formula	case	method	remark	NQCC C_Q for ¹⁷O [MHz]
amorphous InGaZnO4 with a low mass density of 5.24 g cm⁻³	O atom (bonded to 2 In and 1 Ga; 3.03 Å from the defect) at interstitial H (charge -1; as a hydroxyl; nearest metals Zn at 2.4 Å, Ga at 2.6 Å, In at 2.6 Å, In at 2.7 Å and Ga at 2.9 Å)	LAK on r²SCAN geometries	such values missed their lab check; a learned potential made the glass; metals trap two of the electrons, and in HSE06 such forms are almost never as stable as charge +1	3.96